DFT results

bare TiN(100) versus amorphous SiO2 with 4.1 OH per nm², initial uptake of TiCl4 after the inhibitor acetic acid (100 Pa; a full layer wherever it stays), precursor at 10 Pa / transition-state theory on r2SCAN+rVV10 (no better than guessing on published processes) (remark: this method missed its lab check on sticking probabilities; first steps on ideal surfaces, not a film's selectivity; one patch of a glass that a learned potential made; the limits are for a further step that takes 1 s or no time; the slab has a lower form; this approach missed its lab check on selectivity; uptake on TiN(100) is rough) / lower limit of the base-10 logarithm of the rate of uptake on TiN(100) relative to that on SiO2 at 150 °C: -3.1 / lower limit of the base-10 logarithm of the rate of uptake on TiN(100) relative to that on SiO2 at 250 °C: -5.1 / upper limit of lg(R_TiN(100)/R_SiO2) at T = 150 °C: 7.9 / upper limit of lg(R_TiN(100)/R_SiO2) at T = 250 °C: 6.3